{"compound": "HgNaLi2", "space_group": "Fm-3m", "method": "r²SCAN", "atomic volume [Å3/atom]": 19.9}